La3Cr2N6 [I4/mmm]; r²SCAN; computed electronic band gap 0.00 eV